Computed values

- cubic PtZn7 (Fm-3m), point defect Au_Pt, 1 out of 4: HSE12 density of states within about 0.4 eV of the Fermi level 0.220 states/eV per atom
- monoclinic La2PdZn (P2_1/m): r²SCAN lattice constant a 6.109 Å, lattice constant b 4.715 Å, lattice constant c 8.005 Å, density 7.001 g/cm³, mean distance to the nearest neighbour 2.914 Å, β of the conventional cell 112.3 °
- F8HfSn2, point defect V_Sn⁰ in a sheet, 33 atoms per supercell, pure elements as reference: SevenNet-l3i5 (machine-learned potential) formation energy 3.38 eV
- tetragonal As4Ga3In2Sb (1 0 0) surface (I-4m2), t_film = 4.2 Å: GGA-PBEsol ionization energy 4.56 eV
- Ca3LaY3Te8 (R-3m), neutral Te-on-Ca antisite, 30-atom cell, from the pure elements: r²SCAN (remark: doubtful: the cell, or its vacuum, may be too small for this result) formation energy 3.03 eV
- Ga2Al3 (R-3m), neutral Al vacancy (next to 9 Al and 3 Ga), 65-atom cell: DFT-LDA density of states within about 0.4 eV of the Fermi level 0.380 states/eV per atom
- MgSc3N (P1), S substituting for N (site 2 of 2), 1 in 6: r²SCAN lattice constant a 3.264 Å, lattice constant b 5.678 Å, lattice constant c 10.75 Å, mean distance from the doped site to its 6 nearest neighbours 2.434 Å, change in volume per atom 3.215 %
- InB4Sb5 (Cm), neutral Sb vacancy (next to 2 B), 30-atom cell: r²SCAN density of states within about 0.4 eV of the Fermi level 0.132 states/eV per atom
- monoclinic CaFO (C2/m), point defect N_O, 12.5% N-doped: GGA-PBEsol (remark: doubtful) calculated widest gap near the Fermi level 1.972 eV
- orthorhombic As2Se2TiZr (Imm2): N12 calculated band gap 0.00 eV
- tetragonal AgCl6Cs2Pb (I4/m), point defect V_Pb⁰, cell size N_atoms = 40: GGA-PBEsol (remark: doubtful: the average over energy may be far from the value at the Fermi level itself, and can even change the other way) density of states within about 0.4 eV of the Fermi level 0.195 states/eV per atom
- trigonal tantalum digermanide (P3_212), point defect Ni_Ge, 1 out of 18: r²SCAN substitution energy 0.02 eV
- monoclinic B4Ta3W (Cm): r²SCAN density of states within about 0.4 eV of the Fermi level 0.270 states/eV per atom, energy of mixing from WB and TaB in the Cmcm structure -11.63 meV/atom
- monoclinic Pb5SeSnTe5 (Pm): PET-OMat-S (machine-learned potential) volume 34.4 Å³/atom
- tetragonal Ca12O4SiSn3 (P4/mmm): GGA-PBEsol volume 21.4 Å³/atom
- VSnPt2Se8 (C2/m), sheet, 2 layers: PBEsol+DMFT largest lasting moment of a d shell in the paramagnet 1.264 μB, largest instantaneous moment of a d shell 2.046 μB, mass enhancement of the quasiparticles 2.734